DFT results

formula, system, theory, remark, result
Cl-terminated Si(110), "reaction SiCl2(g) + Cl* → SiCl3* (insertion in a surface bond) at a surface Si atom, 1.25 nm² supercell", transition-state theory on rev-vdW-DF2//r2SCAN+rVV10, not checked against measurements; includes the strain of a crowded layer, log10 of the rate constant in s⁻¹ from the adsorbed state at 800 °C 5.6
clean Si(001)-(2×1) surface, "reaction PH3(g) → PH2* + H* (dissociative adsorption; PH2 goes to the Si atom and H to the Ge atom) at the two atoms of one dimer (bare Si and bare Ge), 2.36 nm² supercell", transition-state theory on r2SCAN+rVV10, this method missed its lab check on barriers, log10 of the rate constant in s⁻¹ from the adsorbed state at 1000 °C 9.5